Computed values

[HISS] O vacancy near the interface of m-HfO2(001) on a-SiO2, d = 4.8 Å from interface 1 into a-SiO2, local coordination 2 × Si (remark: one site in one model; the same calculation in HSE06 missed its lab check): CTL (+2/0) relative to the m-HfO2 VBM = 2.09 eV